compound, system, method, remark, "final-state energy, EFS, with the bare neutral dangling bond and H2 in the gas phase as the energy zero [eV]"
a Ga dangling bond (backed by three N) near the interface of Al2SiO5 on GaN(0001), "0.9 Å into the GaN from interface 1, the Ga face, (0001), of GaN against Al2SiO5, total charge 0, reaction: among the atoms of Ga• + H2, a step that breaks H-H and forms Ga-H", DFT (r2SCAN), "one path at one site in one model; the end was held apart, and is no minimum; not checked against measurements", 1.46